First-principles data

Compound	Method	Calculated band gap E_g [eV]	expt.
wurtzite ZnS	DFT (LDA)	2.20	band gap 3.91 eV (2H, 2 K, gap at Gamma)